Within r2SCAN, the (100) surface of YPt2Si (space group Pnma) is found to have an electron work function of 2.84 eV.